Computed values

Q: What does PBE+D3(BJ) give for ZrSSe (No. 156)?
A: The density is 4.850 g/cm³, the mean distance to the nearest neighbour is 2.598 Å, the lattice constant a is 3.686 Å, the lattice constant c is 5.887 Å and the mean distance from the Zr site to its 6 nearest neighbours is 2.621 Å.